Calculated properties

DFT-PBE gives Cd3 Mg2 Se1 Te4 [Cm] (under uniaxial strain of +3% in the [010] direction, other dimensions fixed) a CBM effective mass of 0.11 mₑ.